First-principles data

With HSE06 (partly with r²SCAN force constants) + T-matrix and Boltzmann transport, we obtain for the point defect Na_C in 3C-carborundum (F-43m) (charge state +2, 1 unpaired electron, off-center Na, free-carrier scattering neglected) (remark: the same calculation in r2SCAN missed its lab check on dopants that give free carriers; the defect's scattering is probably a little low; leaves out scattering by the defect's spin or reorientation; from a small supercell, whose images affect the defect strongly; rough, as an atom is too loosely held to be harmonic) a lattice thermal conductivity at 300 K for a defect concentration of 1 × 10¹⁷ cm⁻³ of 538 W m⁻¹ K⁻¹, a κL at 300 K with 1 × 10¹⁸ defects/cm³ of 517 W m⁻¹ K⁻¹, a lattice thermal conductivity at 300 K for a defect concentration of 1 × 10¹⁹ cm⁻³ of 404 W m⁻¹ K⁻¹ and a lattice contribution to the thermal conductivity at 300 K with 1 × 10²⁰ defects per cm³ of 183 W m⁻¹ K⁻¹.
With PBEsol (partly with r²SCAN force constants) + T-matrix and Boltzmann transport, we obtain for interstitial Ni in bixbyite In2O3 (Ia-3) (charge +4, no free-carrier scattering, 1e20 defects/cm³) (remark: the same calculation in r2SCAN missed its lab check on dopants that give free carriers; the defect's scattering is probably a little low) a lattice thermal conductivity at 300 K with defect scattering from force-constant changes only (defect mass neglected) of 7.45 W m⁻¹ K⁻¹.
Calculations on interstitial O in wurtzite InN (P63mc) (charge +1, 1 unpaired electron, no free-carrier scattering, 1e20 defects/cm³, averaged over directions) with r²SCAN + T-matrix and Boltzmann transport (remark: this method missed its lab check on dopants that give free carriers; the defect's scattering is probably a little low; leaves out scattering by the defect's spin or reorientation; rough, as an atom is too loosely held to be harmonic) yield a LTC at 300 K with a 20 nm boundary MFP of 9.49 W m⁻¹ K⁻¹, a LTC at 300 K with a 100 nm boundary MFP of 20.1 W m⁻¹ K⁻¹ and a LTC at 300 K with a 1000 nm boundary MFP of 35.6 W m⁻¹ K⁻¹.
Calculations on the point defect Co_i in diamond cubic elemental silicon (+1 charge state with 2 unpaired e⁻, excluding scattering by free carriers) with PBEsol (partly with r²SCAN force constants) + T-matrix and Boltzmann transport (remark: the same calculation in r2SCAN missed its lab check on dopants that give free carriers; leaves out scattering by the defect's spin or reorientation; sensitive to a small gap between the defect's levels) yield a lattice thermal conductivity at 300 K for a defect concentration of 1 × 10¹⁷ cm⁻³ of 131 W m⁻¹ K⁻¹, a κL at 300 K with 1 × 10¹⁸ defects/cm³ of 128 W m⁻¹ K⁻¹, a lattice thermal conductivity at 300 K for a defect concentration of 1 × 10¹⁹ cm⁻³ of 112 W m⁻¹ K⁻¹, a lattice contribution to the thermal conductivity at 300 K with 1 × 10²⁰ defects per cm³ of 72.8 W m⁻¹ K⁻¹ and a kL (300 K, defect conc. 1e21 cm⁻³) of 31.1 W m⁻¹ K⁻¹.
With r²SCAN + T-matrix and Boltzmann transport, we obtain for the point defect F_i in hexagonal gallium mononitride (defect charge +1, concentration 1e20 cm⁻³, carrier-phonon scattering not included) (remark: this method missed its lab check on dopants that give free carriers; the defect's scattering is probably a little low; rough, as an atom is too loosely held to be harmonic; its structure depends on the supercell's size) a 300 K lattice thermal conductivity k⊥c of 109 W m⁻¹ K⁻¹ and a κph(300 K) along c of 94.6 W m⁻¹ K⁻¹.
With r²SCAN + T-matrix and Boltzmann transport, we obtain for Ge on Zn's site in ZnTe (F-43m) (neutral) (remark: this method missed its lab check) a lattice thermal conductivity at 300 K for a defect concentration of 1 × 10¹⁷ cm⁻³ of 17.8 W m⁻¹ K⁻¹, a κL at 300 K with 1 × 10¹⁸ defects/cm³ of 16.3 W m⁻¹ K⁻¹, a lattice thermal conductivity at 300 K for a defect concentration of 1 × 10¹⁹ cm⁻³ of 12.3 W m⁻¹ K⁻¹, a lattice contribution to the thermal conductivity at 300 K with 1 × 10²⁰ defects per cm³ of 7.40 W m⁻¹ K⁻¹ and a kL (300 K, defect conc. 1e21 cm⁻³) of 3.15 W m⁻¹ K⁻¹.
With PBEsol (partly with r²SCAN force constants) + T-matrix and Boltzmann transport, we obtain for the point defect P_O in rutile tin(IV) oxide (P42/mnm) (q = +3, P relaxed off-site to a vacancy–interstitial-like geometry, no electron–phonon scattering, defect density 1e20 cm⁻³, isotropic average) (remark: the same calculation in r2SCAN missed its lab check on dopants that give free carriers; the defect's scattering is probably a little low) a LTC at 300 K with a 20 nm boundary MFP of 6.97 W m⁻¹ K⁻¹, a LTC at 300 K with a 100 nm boundary MFP of 9.89 W m⁻¹ K⁻¹ and a LTC at 300 K with a 1000 nm boundary MFP of 13.0 W m⁻¹ K⁻¹.
With HSE06 (partly with r²SCAN force constants) + T-matrix and Boltzmann transport, we obtain for the point defect W_In in zinc-blende indium monoarsenide (+1 charge state with 2 unpaired e⁻, excluding scattering by free carriers) (remark: the same calculation in r2SCAN missed its lab check on dopants that give free carriers; the defect's scattering is probably a little low; leaves out scattering by the defect's spin or reorientation) a lattice thermal conductivity at 300 K for a defect concentration of 1 × 10¹⁷ cm⁻³ of 27.2 W m⁻¹ K⁻¹, a κL at 300 K with 1 × 10¹⁸ defects/cm³ of 27.1 W m⁻¹ K⁻¹, a lattice thermal conductivity at 300 K for a defect concentration of 1 × 10¹⁹ cm⁻³ of 26.1 W m⁻¹ K⁻¹, a lattice contribution to the thermal conductivity at 300 K with 1 × 10²⁰ defects per cm³ of 20.0 W m⁻¹ K⁻¹ and a kL (300 K, defect conc. 1e21 cm⁻³) of 9.46 W m⁻¹ K⁻¹.